Computed values

Formula, Case, Theory, Remark, Hf 4f7/2 core-level shift with respect to the substrate line [eV]
"HfO₂(1̄11) (monoclinic, fluorinated, F coverage 18.3 nm⁻²)", "surface Hf atom (bonded to 4 F and 4 O; 2.2 Å below the adsorbate-free surface's top heavy atom) beside intact adsorbed BuSH, coverage 0.76 per nm²", HSE06 ΔSCF on r2SCAN+rVV10 geometries, "its lab check passed, but had no case like this; the surface is metastable, as it has a lower form; a bond of the surface opens; less sure for a transition metal in a compound", 0.99